DFT results

Within PET-OMat-S (machine-learned potential), Nb₂Co₂CuAg [Pmma] (strained +4.5% in shear between [100] and [010]) is found to have an energy relative to the unstrained cell of 6.126 meV/atom and a shear stress of 2.993 GPa.

Within DFT-PBE, Bi₇Sb [R3m] (+2% strain along [0001], no Poisson relaxation) is found to have an energy relative to the unstrained cell of 1.267 meV/atom and a uniaxial stress, positive in tension of 0.553 GPa.

PdAgCu2 [P4/mmm] (-1.5% biaxial strain in the (001) plane) was studied in EAM (force field), where its energy relative to the unstrained cell equals 1.056 meV/atom and its mean in-plane stress, positive in tension equals -0.890 GPa.

Al2NP [P3m1] (+1% biaxial strain in the (0001) plane) was studied in DFT (LDA), where its energy relative to the unstrained cell equals 2.015 meV/atom and its mean in-plane stress, positive in tension equals 2.258 GPa.

Within DFT-PBE, ZrMoN2 [R-3m] (+1.5% biaxial strain in the (10-10) plane, other dimensions held) (remark: doubtful) is found to have an energy relative to the unstrained cell of 9.270 meV/atom.

Within PET-OMat-S+D3(BJ) (machine-learned potential), Cs₂SnBrClI₄ [I4mm] (under biaxial strain of +3% in the (001) plane) is found to have an energy relative to the unstrained cell of 3.438 meV/atom and a mean in-plane stress, positive in tension of 0.422 GPa.

Hf₅TiN₆ [P4/mmm] (-2% [100] uniaxial strain) was studied in PET-OMAD-S (machine-learned potential), where its energy relative to the unstrained cell equals 5.095 meV/atom and its uniaxial stress, positive in tension equals -7.388 GPa.

PdCo [R3̄m] (biaxially strained by -2.25% in the (0001) plane, cell otherwise fixed) was studied in MEAM (force field) (remark: not the ground state), where its energy relative to the unstrained cell equals 24.23 meV/atom and its mean in-plane stress, positive in tension equals -14.02 GPa.

Zn₃S₂Se [P3m1] (biaxially strained by +2% in the (0001) plane, cell otherwise fixed) was studied in Stillinger-Weber (force field), where its energy relative to the unstrained cell equals 9.461 meV/atom and its mean in-plane stress, positive in tension equals 3.543 GPa.

PbGeC₂ [P4̄m2] (+2% [110] uniaxial strain) was studied in PET-OMat-S (machine-learned potential), where its energy relative to the unstrained cell equals 3.074 meV/atom and its uniaxial stress, positive in tension equals 3.231 GPa.

Within PET-OMAD-S (machine-learned potential), PdHfO₃ [R3̄] (+2% [0001] uniaxial strain) is found to have an energy relative to the unstrained cell of 1.431 meV/atom and a uniaxial stress, positive in tension of 1.838 GPa.

MoSSe [P3̄m1] (+3% [0001] uniaxial strain) was studied in PET-OMAD-S+D3(BJ) (machine-learned potential), where its energy relative to the unstrained cell equals 3.592 meV/atom and its uniaxial stress, positive in tension equals 2.030 GPa.

Within PET-OMat-S (machine-learned potential), Ti₂CN [R3̄m] (-2.4% [11̄00] uniaxial strain) is found to have an energy relative to the unstrained cell of 7.902 meV/atom and a uniaxial stress, positive in tension of -10.68 GPa.

Within GFN1-xTB (tight binding), GaAlAs₂ [P3m1] (under biaxial strain of -1.5% in the (0001) plane) is found to have an energy relative to the unstrained cell of 4.456 meV/atom and a mean in-plane stress, positive in tension of -2.135 GPa.

Within PBE+D3, Cd₂PI [R3m] (under biaxial strain of -0.5% in the (0001) plane) is found to have an energy relative to the unstrained cell of 0.545 meV/atom and a mean in-plane stress, positive in tension of -0.483 GPa.

GaBAsP [R3m] (+1.5% [11̄00] uniaxial strain) was studied in DFT (LDA), where its energy relative to the unstrained cell equals 2.139 meV/atom and its uniaxial stress, positive in tension equals 2.777 GPa.

AgCuS [Cmcm] (-1.2% uniaxial strain along [100]) was studied in DFT-r2SCAN, where its energy relative to the unstrained cell equals 0.485 meV/atom and its uniaxial stress, positive in tension equals -0.776 GPa.

Within MACE-MPA-0+D3(BJ) (machine-learned potential), Ga₂TeSe [P3̄m1] (under biaxial strain of -1% in the (0001) plane) is found to have an energy relative to the unstrained cell of 1.418 meV/atom and a mean in-plane stress, positive in tension of -0.854 GPa.

Within DFT-PBE, SnSiO₄ [Cmmm] (under biaxial strain of -4.5% in the (100) plane) is found to have an energy relative to the unstrained cell of 71.26 meV/atom and a mean in-plane stress, positive in tension of -27.05 GPa.

BC₂N [P222₁] (under biaxial strain of -1.6% in the (010) plane) was studied in DFT-PBEsol, where its energy relative to the unstrained cell equals 9.729 meV/atom and its mean in-plane stress, positive in tension equals -16.69 GPa.

Within MACE-MPA-0 (machine-learned potential), RuRhAl₂ [P4/mmm] (+2% strain along [110], no Poisson relaxation) is found to have an energy relative to the unstrained cell of 6.078 meV/atom and a uniaxial stress, positive in tension of 7.012 GPa.

Within PET-OMAD-S (machine-learned potential), NZP-type CaTi₄P₆O₂₄ (+2.25% strain along [0001], no Poisson relaxation) is found to have an energy relative to the unstrained cell of 2.989 meV/atom and a uniaxial stress, positive in tension of 3.245 GPa.

Within DFT-r2SCAN, wurtzite AlN [P6₃mc] (-3% [112̄0] uniaxial strain) (remark: doubtful: it includes the strain energy of another functional's geometry) is found to have an energy relative to the unstrained cell of 5.700 meV/atom.

Within GFN1-xTB (tight binding), CoNi₃Si₈ [C2/m] (under biaxial strain of -0.75% in the (010) plane) is found to have an energy relative to the unstrained cell of 0.657 meV/atom and a mean in-plane stress, positive in tension of -0.937 GPa.